orthorhombic K2Pd3Te4 in Fmmm by DFT (LDA) (remark: doubtful: it relaxed to a cell whose proportions differ from the given one's by over 8%) → formation energy -0.60 eV/atom
tetragonal Si2WZr2 in P4/mbm by PET-OMat-S (machine-learned potential) → formation energy -0.74 eV/atom
Ti4NiCu in P4/mmm by DFT (PBEsol) → formation energy -0.22 eV/atom
TiMoPd in P4/nmm by SCAN (remark: doubtful: it includes the strain energy of another functional's geometry) → formation energy -0.48 eV/atom
monoclinic O6PtSr2Te in C2/m by DFT (PBEsol) → formation energy -1.85 eV/atom
hexagonal AlFrTe2 in P6_3/mmc by DFT (PBEsol) → formation energy -0.60 eV/atom
tetragonal AlCu2Rh in P4mm by PET-OMat-S (machine-learned potential) → formation energy -0.39 eV/atom
trigonal AsBaCoO6 in P312 by r²SCAN+rVV10 → formation energy -1.72 eV/atom
Ta2ZnC in R3m by DFT (PBEsol) → formation energy -0.41 eV/atom
trigonal Sc2CH2 in P-3m1 by rVV10 → formation energy -0.69 eV/atom
monoclinic AlAs6BGaIn3 in Cm by DFT (PBEsol) → formation energy -0.11 eV/atom
tetragonal AlGaRu3W in I4/mmm by SCAN+rVV10 (remark: doubtful: it includes the strain energy of another functional's geometry) → formation energy -0.46 eV/atom
tetragonal Ba2CaCdSr in P4/mmm by vdW-DF-cx → formation energy 0.12 eV/atom
ScYTl2Te3S in Pm by PET-MAD-S 1.6 (machine-learned potential) → formation energy -1.32 eV/atom
trigonal CPb2Si in P3m1 by hybrid DFT (HSE06) → formation energy 0.72 eV/atom
cubic Co3InN in Pm-3m by MACE-MPA-0 (machine-learned potential) → formation energy -0.03 eV/atom
triclinic GaOPS3 in P1 by DFT (LDA) → formation energy -0.97 eV/atom
tetragonal CaInZn2 in P4/mmm by DFT (PBEsol) → formation energy -0.15 eV/atom
hexagonal CuHfSn in P6_3mc by DFT (r2SCAN) → formation energy -0.29 eV/atom
Li2NaInCl6 in R3 by DFT (LDA) (remark: doubtful: it includes the strain energy of another functional's geometry) → formation energy -1.72 eV/atom
tetragonal MgNb2Ti in P4/mmm by DFT (PBEsol) → formation energy 0.15 eV/atom
Pb4SnSe5 in C2/m by DFT (LDA) → formation energy -0.49 eV/atom
orthorhombic Mg2O3Sr in Immm by DFT (PBEsol) → formation energy -2.76 eV/atom
YZr2N3 in P-3m1 by DFT (PBEsol) → formation energy -1.92 eV/atom
cubic AlLu in Pm-3m by r²SCAN+SOC → formation energy -0.43 eV/atom
trigonal LiInS2 (lithium indium sulfide) in P3m1 by hybrid DFT (HSE06) → formation energy -0.98 eV/atom
hexagonal HfNiP in P-6m2 by MS-B86bl → formation energy -1.08 eV/atom
Na2AgF3 in Immm by RPA@r²SCAN → formation energy -2.29 eV/atom
monoclinic CaO6PbSnSr in Pc by hybrid DFT (HSE06) → formation energy -1.99 eV/atom
PtCu2Sn2 in P-6m2 by MS0 → formation energy -0.16 eV/atom
tetragonal NiPdSn in P4/nmm by DFT (LDA) → formation energy -0.36 eV/atom
CaCo3B2 in P6/mmm by SevenNet-l3i5 (machine-learned potential) → formation energy -0.35 eV/atom